DFT results

We ran r²SCAN+D3(BJ) on MgZn5S2Se4 (space group Cm) (remark: doubtful: it includes the strain energy of another functional's geometry) and found that its formation energy per atom is -0.99 eV per atom.
When Nb3ReS8 (space group R3m, rhombohedral) is calculated with r²SCAN (remark: doubtful: it includes the strain energy of another functional's geometry), the formation energy per atom is -1.14 eV per atom.
We ran GGA-PBEsol on Mg2Ga2O5 (space group R3m, rhombohedral) and found that its formation energy per atom is -2.27 eV per atom.
When Rb3Na2I5 (space group Immm) is calculated with SevenNet-l3i5+D3(BJ) (machine-learned potential), the formation energy per atom is -1.64 eV per atom.
When Ti8In (space group I4/mmm, tetragonal) is calculated with PET-OMat-S (machine-learned potential), the formation energy per atom is -0.05 eV per atom.
When AuCu4Sn (space group F-43m, cubic) is calculated with MS1, the formation energy per atom is -0.02 eV per atom.
When WMoRhPt (space group Pmmm, orthorhombic) is calculated with GGA-PBEsol, the formation energy per atom is -0.26 eV per atom.
When MgPtIn (space group F-43m, cubic) is calculated with MS2, the formation energy per atom is -0.55 eV per atom.
We ran GGA-PBEsol on ZrTiPd (space group I4mm, tetragonal) and found that its formation energy per atom is -0.46 eV per atom.
When FeAu5 (space group Cmmm, orthorhombic) is calculated with r²SCAN, the formation energy per atom is 0.06 eV per atom.
We ran r²SCAN+SOC on Hf2IrPtCu2Al2 (space group P-4m2, tetragonal) (remark: doubtful: it includes the strain energy of another functional's geometry) and found that its formation energy per atom is -0.76 eV per atom.
When CaAuAs (space group P63mc, hexagonal) is calculated with PBEsol+D3(BJ) (remark: doubtful: it includes the strain energy of another functional's geometry), the formation energy per atom is -0.90 eV per atom.
When CdIn2Se4 (cadmium indium selenide) (space group I422, tetragonal) is calculated with BEEF-vdW, the formation energy per atom is -0.35 eV per atom.
We ran HSE on MgLi2TiSe4 (space group I-4, tetragonal) and found that its formation energy per atom is -1.31 eV per atom.
We ran MACE-MPA-0 (machine-learned potential) on LaNiZn4 (space group P-6m2, hexagonal) and found that its formation energy per atom is -0.34 eV per atom.
We ran rSCAN on K2NaTlI4 (space group P2/m, monoclinic) (remark: doubtful: it includes the strain energy of another functional's geometry) and found that its formation energy per atom is -1.49 eV per atom.
We ran optB88-vdW on AgCd2Ga (space group R3m, rhombohedral) (remark: doubtful: it includes the strain energy of another functional's geometry) and found that its formation energy per atom is 0.02 eV per atom.
We ran DFT-LDA on PbZn4SSe4 (space group R3m, rhombohedral) (remark: doubtful: it includes the strain energy of another functional's geometry) and found that its formation energy per atom is -0.57 eV per atom.
We ran vdW-DF3-opt2 on Na2Mg2PAs (space group P4mm, tetragonal) (remark: doubtful: it includes the strain energy of another functional's geometry) and found that its formation energy per atom is -0.65 eV per atom.
We ran RPA@r²SCAN on Ni2Al (space group Fd-3m, cubic) and found that its formation energy per atom is -0.22 eV per atom.
When NiCu2Al (space group I4/mmm) is calculated with HSE, the formation energy per atom is -0.26 eV per atom.
We ran r²SCAN+SOC on Tl4Au4Se2TeS (space group Imm2, orthorhombic) and found that its formation energy per atom is -0.22 eV per atom.
We ran HSE on V2WC2 (space group R3m) and found that its formation energy per atom is -0.44 eV per atom.
We ran GGA-PBEsol on MgAg2SiSe4 (space group I-4) and found that its formation energy per atom is -0.48 eV per atom.